crystal & space group & system & functional & remark & result \\
\hline
TiO⁺ formation from gas-phase TiOI (e⁻ + TiOI → TiO⁺ + I + 2e⁻) & - & - & B2GP-PLYP-D3(BJ)//ωB97X-D3(BJ) & not checked against measurements & thermodynamic threshold (T = 0 K) 10.14 eV \\
Si$_{2}$H$_{6}$* → 2 SiH$_{3}$* on F-precovered Mo(110) (10.7 F/nm²) & - & 1.12 nm² cell & harmonic transition-state theory on optB88-vdW//rev-vdW-DF2 & the same calculation in rev-vdW-DF2 missed its lab check on clean surfaces' barriers; the layer rearranges into a higher form than its reference, and a lower one may exist; an adsorbed state may be short-lived; it may split as it lands; the layer has a lower arrangement that the search missed; only an estimate, as no saddle converged; further bonds break past the saddle & log10 of the forward rate coefficient in s⁻¹ at 200 °C 5.6; log10 of the forward rate coefficient in s⁻¹ at 300 °C 6.5; log10 of the forward rate coefficient in s⁻¹ at 400 °C 7.1 \\
two H trapped at one O vacancy in amorphous In–Ga–Zn–O with an In:Ga:Zn cation ratio of 3:2:1 & - & - & hybrid DFT (HSE06) & a learned potential made the glass; not checked against measurements & site-to-site variation (standard deviation) of the reaction energy per H, vacancy (q = 0) filled from H$_{2}$ gas to give the filled vacancy (q = 0), Fermi level at CBM 0.24 eV; site-to-site variation (standard deviation) of the reaction energy per H, vacancy (q = +2) filled from H$_{2}$ gas to give the filled vacancy (q = 0), Fermi level at CBM 0.28 eV \\
Hf-substituted anatase TiO$_{2}$ (1 Hf on Ti sites per 8 formula units) & - & (001) film at 0% biaxial strain, space group P-42m & DFT (PBEsol) & not checked against measurements & min. optical phonon freq. at Γ (24 atoms/cell, no NAC) 56 cm-1; highest Γ-point optical phonon frequency (24-atom cell, without LO-TO splitting) 844 cm-1 \\
bare Si0.5Ge0.5(100), with buckled dimers (p(2×2)) & - & etch step CCl4(g) → CCl2 (near the surface, with no covalent bond to it) + Cl (on 1 Ge) + Cl (on 1 Si) (CCl4 breaking its C-Cl bond), 1.22 nm² cell & r²SCAN+rVV10 & one random arrangement of the alloy & ΔZPE_ads (before reaction) -0.01 eV; zero-point vibrational energy (ZPVE) contribution to the reaction energy from isolated reactants to product -0.04 eV \\
wurtzite GaN with Ca on 25% of the cation sites and Ta on 12.5% of the cation sites & - & stress-free, one quasi-random Ga30Ca12Ta6N48 cell & DFT (PBEsol) & not checked against measurements; functionals disagree widely & k_t² 0.9 % \\
amorphous InGaZnO$_{4}$ quenched at 270 K/ps & - & O atom (neighbours Ga at 1.83 Å (which has 4 O), In at 2.15 Å (4 O), In at 2.22 Å (6 O), In at 2.31 Å (5 O); 2.43 Å from the defect) at an O vacancy (charge +1; the missing O was bonded to 2 In, 1 Ga and 1 Zn; nearest metals In at 1.9 Å, Zn at 2.3 Å, In at 2.8 Å, Ga at 3.3 Å and Ga at 3.4 Å) & DFT (r2SCAN) & not checked against measurements; a learned potential made the glass; it may ionize in a larger cell; this form is never the stable one in HSE06 & ¹⁷O isotropic hfcc -91.0 MHz; principal ¹⁷O hyperfine coupling constant of smallest magnitude -78.0 MHz; ¹⁷O hyperfine principal value (intermediate in magnitude) -78.0 MHz; ¹⁷O hyperfine tensor eigenvalue of greatest magnitude -116 MHz \\
hexagonal Mg$_{3}$Pt & P6$_{3}$/mmc, no. 194 & r2SCAN structure & HSE06 + Boltzmann transport with a constant mean free path & the same calculation in r2SCAN missed its lab check; a component's sign depends on the scattering that is assumed & ordinary R$_{H}$ at 295 K (H ∥ a, low-field limit, negative if electron-like) -0.359 ×10⁻¹⁰ m³/C; low-field ordinary Hall coeff. (295 K, B ∥ c, n-type negative) 1.08 ×10⁻¹⁰ m³/C; orientation-averaged normal Hall coefficient at 295 K (low field, negative for n-type conduction) 0.122 ×10⁻¹⁰ m³/C \\
cubic iridium & Fm$\bar{3}$m, no. 225 & in uniaxial strain normal to (100), lateral lattice held & DFT (r2SCAN) & past the first instability in r2SCAN & separation of the neighboring iridium atoms pulled apart most under tensile loading to 12% strain 2.885 Å; separation of the neighboring iridium atoms pulled apart most under tensile loading to 15% strain 2.929 Å; separation of the neighboring iridium atoms pulled apart most under tensile loading to 18% strain 2.972 Å; separation of the neighboring iridium atoms pulled apart most under tensile loading to 21% strain 3.017 Å; separation of the neighboring iridium atoms pulled apart most under tensile loading to 24% strain 3.061 Å; separation of the neighboring iridium atoms pulled apart most under tensile loading to 27% strain 3.106 Å \\
amorphous 3:1:1 indium-gallium-zinc oxide & - & In atom (bonded to 6 O at 2.06 to 2.35 Å), defect-free, quenched sample 2 & HSE06 on r²SCAN geometries & such values missed their lab check, which had only other elements; a learned potential made the glass & C_Q(¹¹⁵In) -272 MHz \\
cubic gallium monophosphide & - & C at the P position (C$_{\mathrm{P}}$), charge -1, no free-carrier scattering, 1e20 defects/cm³ & r²SCAN + T-matrix and Boltzmann transport & this method missed its lab check on dopants that give free carriers & avg. phonon-defect scattering rate (ΔM only, f = 0.5 THz) 0.00066 ns⁻¹; avg. phonon-defect scattering rate (ΔM only, f = 1 THz) 0.011 ns⁻¹; avg. phonon-defect scattering rate (ΔM only, f = 1.5 THz) 0.062 ns⁻¹; avg. phonon-defect scattering rate (ΔM only, f = 2 THz) 0.23 ns⁻¹; avg. phonon-defect scattering rate (ΔM only, f = 3 THz) 2.2 ns⁻¹ \\
nitrogen substituting for oxygen in amorphous indium gallium zinc oxide (In:Ga:Zn = 1:1:2) & - & at an O site originally bonded to Ga at 1.79 Å, Ga at 1.85 Å, Zn at 1.94 Å & hybrid DFT (HSE06) & a learned potential made the glass; not checked against measurements, and a related check on crystals missed; one site in one model & trap level E$_{t}$ − E$_{v}$ (+/-) 1.62 eV \\
orthorhombic AuGa & Pnma, no. 62 & r2SCAN structure, axes b < a < c & DFT (r2SCAN) & - & ρ₀λ product along a (constant mean free path approximation) 9.41 ×10⁻¹⁶ Ω m²; ρ₀λ product along b (constant mean free path approximation) 14.9 ×10⁻¹⁶ Ω m²; c-axis ρ₀λ figure of merit in the constant-mean-free-path approximation 18.8 ×10⁻¹⁶ Ω m²; ρ·λ (constant-MFP model, with ρ taken as 3/Tr σ) 13.3 ×10⁻¹⁶ Ω m² \\
bromellite (beryllium monoxide) & - & C at the Be position (C$_{\mathrm{Be}}$), charge -4, C relaxed off the site, like an interstitial beside a vacancy, no free-carrier scattering, 1e20 defects/cm³, averaged over directions & HSE06 (partly with r²SCAN force constants) + T-matrix and Boltzmann transport & the same calculation in r2SCAN missed its lab check on dopants that give free carriers & κ$_{L}$ (300 K, defect mass perturbation only) 371 W m⁻¹ K⁻¹ \\
Ni(111) with adsorbed CH$_{2}$CHCHC & - & - & RPBE//rev-vdW-DF2 & the same calculation in rev-vdW-DF2 missed its lab check & E$_{form}$ using CH$_{4}$ gas and H$_{2}$ gas as references 5.37 eV \\
amorphous In-Ga-Zn oxide (In:Ga:Zn = 2:1:3) & - & O atom (bonded to 4 In; 3.38 Å from the defect) at interstitial H (charge -1; as a hydroxyl; nearest metals Zn at 2.5 Å, Zn at 2.6 Å, In at 2.7 Å, In at 2.9 Å and Zn at 2.9 Å) & LAK on r²SCAN geometries & such values missed their lab check; a learned potential made the glass; it may ionize in a larger cell; metals trap two of the electrons, and in HSE06 such forms are almost never as stable as charge +1; the sign means little, as η is near 1 & ¹⁷O QCC (C_Q) 1.01 MHz \\
amorphous 4:2:3 indium-gallium-zinc oxide & - & O atom (bonded to 2 In and 1 Ga; 3.89 Å from the defect) at an O vacancy (charge +2; the missing O was bonded to 1 In, 1 Ga and 2 Zn; nearest metals Zn at 2.1 Å, In at 2.5 Å, Ga at 2.6 Å, Zn at 2.7 Å and Zn at 3.5 Å) & DFT (r2SCAN) & not checked against measurements; a learned potential made the glass; includes a lasting rearrangement of the glass; without the cell's charged background, about 0.2 eV higher per unit of positive charge; with the core hole its sign may differ & initial-state O 1s binding energy relative to the average for oxygen in the defect-free film -0.47 eV; initial-state O 1s core-level shift (CLS) from the same atom's binding energy in the pristine structure -0.28 eV \\
amorphous Al$_{2}$O$_{3}$ film surface with an areal OH density of 7.2/nm² & - & reaction O-H* + Hf(NMe2)4 → O-Hf(NMe2)3* + HNMe2 (Hf(NMe2)4 = tetrakis(dimethylamido)hafnium) at a full inhibitor layer of acetylacetone (enol) (bound by Hacac + OH* → C5H7O2* + H2O; 3.6 per nm²), less one molecule per cell,, 1.11 nm² cell, gas at 10 Pa & transition-state theory on HSE06-D3(BJ)//r²SCAN+rVV10 & not checked against measurements; an unconfirmed saddle; one patch of a glass that a learned potential made; the slab has a lower form; with estimated vibrations & Arrhenius parameter E$_{a}$ for the rate constant from the adsorbed state at 250 °C 1.42 eV; log10 of the first-order rate constant for reaction of the adsorbed species, in s⁻¹, at 250 °C -6.1; log10 of the rate constant of the reverse reaction in s⁻¹ at 250 °C 11.4; log10 of the reactive uptake coefficient at 250 °C -18.8 \\
Si–N bond-breaking reaction between HF$_{2}$⁻ and a cluster mimicking silicon nitride (Si(NH$_{2}$)$_{3}$-NH$_{2}$) under aqueous conditions & - & 3 further explicit waters, etchant at 1 mol/L, an alternative to the lowest path found, associative path & PBE0-D3(BJ)/SMD//B3LYP-D4 & this method missed its lab check; ωB97M-V's Si-N barriers are far below those from measured etch rates & effective activation Gibbs energy at 25 °C (maximum rise above the lowest preceding minimum, reactants included) 40.3 kJ mol⁻¹ \\
adsorbed H$_{2}$ on bare Rh(111) & - & coverage 1.01 per nm², intact & vdW-DF2 & partly dissociated, with a bond stretched by over 18%; at best metastable, as a reacted form is lower in r2SCAN+rVV10 & d$_{min}$(H_ads-Rh_surf) 1.80 Å \\
amorphous Si$_{3}$N$_{4}$, surface groups: 4.3 NH$_{2}$/nm² + 4.3 NH/nm² & - & reaction [CH3O3S]* + Mo(CO)6 → [CH3O3S]Mo(CO)5* + CO at a full inhibitor layer of methanesulfonic acid (bound by MeSO3H + NH2* → CH3SO3* + NH3; 3.4 per nm²), 1.16 nm² cell, gas at 10 Pa & transition-state theory on rev-vdW-DF2//r²SCAN+rVV10 & not checked against measurements; its edge-sharing tetrahedra may be unusually reactive; one patch of a glass that a learned potential made; the slab has a lower form; with estimated vibrations & lg(r$_{net}$ / s⁻¹) per site, competing pathways excluded, T = 150 °C -10.4; lg(r$_{net}$ / s⁻¹) per site, competing pathways excluded, T = 250 °C -8.3; lg(r$_{net}$ / s⁻¹) per site, competing pathways excluded, T = 350 °C -6.9 \\
gaseous Ru(CO)(PMe3) & - & name: carbonyl(trimethylphosphine)ruthenium & ωB97M-V//ωB97X-D3(BJ) & - & Ru 4d character of the excess-electron orbital in the relaxed anion 46 %; C 2p character of the excess-electron orbital in the relaxed anion 11 %; Ru 5s character of the excess-electron orbital in the relaxed anion 9 %; C 2s character of the excess-electron orbital in the relaxed anion 8 %; P 3p character of the excess-electron orbital in the relaxed anion 7 %; weight of the relaxed anion's excess-electron orbital outside the span of the occupied free-atom shells 12 % \\
sulfur–cesium neutral-atom pair in isolation & - & lowest electronic state found, classical scattering by the repulsive part of the potential, Cs striking S at rest, by laboratory energy & scalar-relativistic r²SCAN & not checked against measurements & nuclear stopping cross section per target atom at a projectile energy of 515 eV 774 eV Å²; nuclear stopping cross section per target atom at a projectile energy of 1544 eV 1370 eV Å²; nuclear stopping cross section per target atom at a projectile energy of 5146 eV 2220 eV Å²; nuclear stopping cross section per target atom at a projectile energy of 15437 eV 3170 eV Å² \\
bare NiAl (110) substrate & - & N atom (bonded to 2 C and Si) of intact adsorbed SiH3(NiPr2), coverage 1.08 per nm² & PBEsol ΔSCF on r²SCAN+rVV10 geometries & not checked against measurements; partly dissociated, with a bond stretched by over 18% & ΔBE(N 1s) vs. N bonded to 2 C and Si in SiH$_{3}$(NiPr$_{2}$)(g) (adsorbate-free surface work function added) -0.79 eV \\